Simulation summary

According to ωB97X-D3(BJ), gaseous GeCl3(OAc)⁻ (doublet, anion of: (acetato)trichlorogermane) has a smallest Cl-Ge-O angle of 85 degrees, a largest Cl-Ge-O angle of 147 degrees and a O-Ge-O angle of 51 degrees.